Calculated properties

| crystal | space group | case | functional | remark | result |
|---|---|---|---|---|---|
| RbYTl2I6 | No. 146 | - | r2SCAN | - | volume per atom 49 Å3/atom |
| ordered ReS0.5Se1.5 | No. 2 | - | LDA | doubtful: it includes the strain energy of another functional's geometry | formation energy -0.5 eV atom⁻¹ |
| Li3LaNb4O12 | Im-3 | - | SCAN+rVV10 | - | near-Fermi-level density of states (DOS, window half-width ≈ 0.4 eV) 0.195 states/eV per atom |
| Mg6FePd5In2 | No. 1 | close dopant pair | r2SCAN | - | near-Fermi-level density of states (DOS, window half-width ≈ 0.4 eV) 0.380 states/eV per atom; spin polarization around the Fermi energy -10.24 %; net spin magnetic moment per cell 4.392 Bohr magnetons; largest on-site spin moment 2.666 Bohr magnetons; pairwise interaction energy ΔE_int (positive = repulsive) -0.160 eV |
| Rh2CoAl3 | No. 123 | - | HSE06 | - | calculated band gap 0.0 eV |
| ZrVMn4 | No. 216 | neutral point defect Va_Zr, 24-atom supercell, referenced to the pure elements | PBEsol | - | formation energy 3.6 eV |
| wurtz-kesterite Li2CoSnS4 | - | point defect Fe_Co, 1 out of 4 | r2SCAN | - | net spin magnetic moment per cell 13 Bohr magnetons; largest on-site spin moment 3.410 Bohr magnetons |
| ordered Cd0.8Zn0.2S0.2Se0.8 | No. 160 | neutral point defect S_Se (site 1 of 4), 30-atom supercell, referenced to the pure elements | r2SCAN | - | formation energy -0.1 eV |
| K2HfH6 | No. 189 | - | r2SCAN | - | calculated band gap 4.2 eV |
| MgYNiCu | F-43m | (110) surface, 11.4 Å film | WC | - | near-Fermi-level density of states (DOS, window half-width ≈ 0.2 eV) 0.712 states/eV per atom |
| NiBi4 | P4/nbm | (100) surface, 6.5 Å film | HSE06 | doubtful: it includes the strain energy of another functional's geometry | surface energy per unit area 0.3 J m-2 |
| Si5C | No. 164 | neutral point defect Vac_C, 36-atom supercell | PBEsol | - | near-Fermi-level density of states (DOS, window half-width ≈ 0.4 eV) 0.203 states/eV per atom |
| Pd9ZnBi2 | No. 123 | point defect Cd_Pd (site 4 of 4), 5.56% Cd-doped | r2SCAN+D3(BJ)+SOC | - | near-Fermi-level density of states (DOS, window half-width ≈ 0.4 eV) 0.387 states/eV per atom |
| LiBa2AlS4 | No. 11 | (100) surface, 13.7-Å-thick slab | r2SCAN | - | calculated band gap 2.3 eV |
| MgZn5S3Se3 | No. 8 | - | PBEsol | - | incompressibility 67 GPa |
| CaSb3 | No. 12 | neutral point defect Vac_Sb (5-fold site), Sb-rich limit, 32-atom supercell | PET-OMAD-S (machine-learned potential) | - | formation energy 0.8 eV |
| RbIO3 | Pmn21 | (100) surface, 12.6 Å film | LDA | - | ionization potential (IP) 6.2 eV |
| PtCu3 | No. 221 | point defect Au_Pt, 1 out of 8 | r2SCAN | - | near-Fermi-level density of states (DOS, window half-width ≈ 0.4 eV) 0.378 states/eV per atom |
| Fe6CoPt | No. 123 | point defect Mn_Fe (site 3 of 3), 16.7% Mn-doped | LDA | - | near-Fermi-level density of states (DOS, window half-width ≈ 0.4 eV) 0.894 states/eV per atom; spin polarization around the Fermi energy -14.03 %; net spin magnetic moment per cell 18.48 Bohr magnetons; largest on-site spin moment 2.947 Bohr magnetons |
| ordered Ta0.5Nb0.5AsSe | No. 15 | - | r2SCAN+SOC | doubtful: the cell and its end members may not have kept one structure | TaAsSe–NbAsSe mixing energy (Immm endmembers as reference) -1.249 meV atom⁻¹ |
| CuAgSn8 | C222 | - | MACE-MPA-0 (machine-learned potential) | - | maximum zone-centre vibrational frequency of the computational cell 132.2 cm⁻¹; AgSn4–CuSn4 mixing energy (Ccce endmembers as reference) 1.148 meV atom⁻¹ |
| Y2SnN | P63/mmc | (10-10) surface, 15.1 Å film | r2SCAN+SOC | - | near-Fermi-level density of states (DOS, window half-width ≈ 0.2 eV) 0.441 states/eV per atom |
| ordered HfSb0.25As0.5P0.25 | No. 187 | (11-20) surface, 5.6-Å-thick slab | r2SCAN | - | E_vac − E_F 4.2 eV |
| ordered Hf2.5Zr0.5Co2 | No. 123 | - | PBEsol | - | near-Fermi-level density of states (DOS, window half-width ≈ 0.4 eV) 0.965 states/eV per atom; spin polarization around the Fermi energy -3.36 %; largest on-site spin moment 0.678 Bohr magnetons |